With HSEsol, we obtain for the (10-10) facet of NbTi2C3 [P-3m1] (13.3 Å thick) (remark: doubtful: it includes the strain energy of another functional's geometry) a surface formation energy of 4.09 J/m2.